Formula  Space group  System  Functional  Remark  Result
a-InZnO (In:Zn = 1:1)  -  O atom (neighbours Zn at 1.94 Å (which has 4 O), Zn at 2.06 Å (4 O), Zn at 2.16 Å (5 O), Zn at 2.19 Å (5 O), In at 2.36 Å (6 O)), quenched, defect-free, sample ID 3, 1 eV broadening applied, energy calibrant: measured ZnO peak  r2SCAN with half a core hole  not checked against measurements; a learned potential made the glass  peak cross-section of the O K-edge absorption (1st of 3 peaks) 1.12 Mb; peak cross-section of the O K-edge absorption (2nd of 3 peaks) 0.90 Mb; peak cross-section of the O K-edge absorption (3rd of 3 peaks) 0.48 Mb
GaN:Ca,Ti (8.33 and 8.33 cat%, respectively), layered hexagonal structure with the layers fixed flat  -  fully relaxed, single Ga40Ca4Ti4N48 SQS  r²SCAN  not checked against measurements  energy relative to the wurtzite phase 359.5 meV per formula unit
Au  Fm-3m  Zr on Au's site at the top of the slip by 1/6[11-2] on (111)  RPBE on r2SCAN geometries  not checked against measurements  segregation energy (on the site nearest the fault plane, negative if bound) 0.051 eV; segregation energy (on the lowest site near the fault, negative if bound) -0.004 eV
acetylacetonato complex Ru(acac)(CO) adsorbed on the (10-11) face of ruthenium  -  acac: acetylacetonate  RPBE//rev-vdW-DF2  the same calculation in rev-vdW-DF2 missed its lab check  formation energy (against Ru(s), CH4(g), H2O(g) and H2(g)) 7.62 eV
orthorhombic Pca2_1 HfO2 with Y and Ti on 12.5% and 6.25% of the cation sites and compensating V_O on 3.12% of the O sites  -  fully relaxed, single Hf26Y4Ti2O62 SQS  DFT-LDA  not checked against measurements; the polar phase is strongly distorted  Hill bulk modulus 225 GPa; Hill shear modulus 96 GPa
pristine monoclinic ZrO2(-111)  -  reaction Zr* + TiF4(g) → [1 Ti in Zr's place]* + ZrF4(g) at a top Zr atom (originally bonded to 6 O), 1.33 nm² slab cell  r2SCAN+rVV10  not checked against measurements  reaction energy of the conversion 0.81 eV
reaction Ni(CH3CH(CH2)NC(CH3)NCH(CH3)CH3)(iPr-amd)* → Ni(iPr-amd)* + CH3CH(CH2)NC(CH3)NCH(CH3)CH3* on Al/Ni-terminated NiAl(110)  -  iPr-amd: N,N'-diisopropylacetamidinate  harmonic transition-state theory on rev-vdW-DF2  this method missed its lab check on barriers  log10 of the forward rate constant in s⁻¹ (200 °C) 9.3; log10 of the forward rate constant in s⁻¹ (300 °C) 10.0; log10 of the forward rate constant in s⁻¹ (400 °C) 10.4; log10 of the backward rate constant in s⁻¹ (300 °C, per site at unit coverages) 7.1
hydroxylated monoclinic HfO2(-111), with 2.3 terminal OH and 2.3 bridging OH per nm²  -  C atom (in C8H11O2Si; bonded to 2 C and Si) of the adsorbed product of the step O-H* + SiPh(OMe)3 → O-SiPh(OMe)2* + MeOH, coverage 0.76 per nm²  r2SCAN ΔSCF on r2SCAN+rVV10 geometries  not checked against measurements; the product may have lower forms  core-level C 1s binding-energy shift (relative to C bonded to 2 C and Si in gaseous SiPh(OMe)3) -0.93 eV; initial-state part of the C 1s shift (relative to C bonded to 2 C and Si in gaseous SiPh(OMe)3) -0.01 eV; final-state (screening) part of the C 1s shift (relative to C bonded to 2 C and Si in gaseous SiPh(OMe)3) -0.92 eV
adsorbed CHNCHO on Cu(111)  -  -  optB88-vdW//rev-vdW-DF2  the same calculation in rev-vdW-DF2 missed its lab check  formation energy (against CH4(g), NH3(g), H2O(g) and H2(g)) 4.24 eV
the transition state of the gas-phase reaction HfCl4 + SiF(OH)(OSiH3)2 → Hf(OSiF(OSiH3)2)Cl3 + HCl  -  singlet path; second reactant: a molecular model of a silanol beside a fluoride; surface modeled: silica  ωB97X-D3(BJ)  another of the model's groups binds in the highest saddle, which may lie too low  Hf-Cl distance (breaking bond) 2.70 Å; Hf-Cl Mayer bond order (breaking bond) 0.47; H-O distance (breaking bond) 1.41 Å; H-O Mayer bond order (breaking bond) 0.22; Hf-O distance (forming bond) 2.14 Å; Hf-O Mayer bond order (forming bond) 0.62
anatase (TiO2)  -  substitutional Fe on the Ti site (Fe_Ti), charge 0, spin 2, about D2d symmetry, nucleus: Ti with 6 O at 1.88 to 2.01 Å, 3.04 Å from the atom with the most spin, mean of 4 alike  HSE  hardly checked against measurements for such a metal  isotropic ⁴⁷Ti hyperfine coupling a -0.76 MHz; axial ⁴⁷Ti hyperfine coupling b (A∥ = a + 2b) -0.22 MHz
all-amorphous La2O3-on-SiO2 stack  -  O atom (bonded to 1 Si at 1.62 Å and 3 La at 2.52 to 2.87 Å; 0.3 Å into the amorphous La2O3 from the interface) in a stack  r2SCAN ΔSCF on HSE06 geometries  atoms' shifts narrowly missed their lab check; one small model of the interface  core-level O 1s binding-energy shift (relative to the mean line inside the amorphous La2O3) 2.13 eV